Calculations on a $\mathrm{Vac_{P}}$-$\mathrm{Si_{Ga}}$ pair in zinc-blende GaP (F$\bar{4}$3m, No. 216) (charge -1, spin 1/2, about C1 symmetry, nucleus: P with 4 Ga at 2.35 to 2.41 Å, 2.41 Å from the atom with the most spin) with HSE06 (remark: a lower, rearranged state exists; the isotropic part lacks core polarization) yield a ³¹P Fermi contact hyperfine constant of 156 MHz and an axial hyperfine parameter b of phosphorus-31 (with A∥ = a + 2b) of 19.5 MHz.